Calculated properties

CsCl-type PbLi, In-for-Pb substitution, 1 in 16 by OFR2 -> density of states N(E) averaged over approximately EF ± 0.4 eV 0.357 states/eV per atom
SnInNi3Se2 (#166), neutral Se self-interstitial, 28-atom cell by DFT (r2SCAN) -> density of states N(E) averaged over approximately EF ± 0.4 eV 0.424 states/eV per atom
AlCu7 (#225), Zn-for-Al substitution, 1 in 4 by DFT (LDA) -> density of states N(E) averaged over approximately EF ± 0.4 eV 0.285 states/eV per atom
La2Pd3InSn4 (P-4m2), neutral Pd vacancy (5-fold site), 30-atom cell by WC -> density of states N(E) averaged over approximately EF ± 0.4 eV 0.465 states/eV per atom
IrHfCa (#129) by r2SCAN+SOC -> density of states N(E) averaged over approximately EF ± 0.4 eV 0.849 states/eV per atom
AlCuPt2 (#123), Ag-for-Cu substitution, 1 in 8 by r2SCAN+rVV10 -> density of states N(E) averaged over approximately EF ± 0.4 eV 0.205 states/eV per atom
PtCa2Si (#160) by mBEEF -> density of states N(E) averaged over approximately EF ± 0.4 eV 0.620 states/eV per atom
Pd2InS3 (P-3m1), Pb substituting for In, 1 in 6 by hybrid DFT (HSE06) (remark: doubtful: the cells may differ in a second way, such as a distortion that only some of them made, so their differences needn't come from the stated change) -> density of states N(E) averaged over approximately EF ± 0.4 eV 0.210 states/eV per atom